| Compound | Symmetry | Theory | Result |
|---|---|---|---|
| Cr8Ru | I4/mmm | DFT (r2SCAN) | net spin moment 0.00 Bohr magnetons per atom |
| magnesium cyanamide (MgCN2) | #166 | DFT (r2SCAN) | atomic volume 11.0 A^3/atom |
| Pd3Ag5 | R-3m | rev-vdW-DF2 | formation enthalpy -0.06 eV atom⁻¹ |
| (11-1) Be2Ge2As3P surface | #5 | r2SCAN+rVV10 | surface formation energy 1.11 J/m^2 |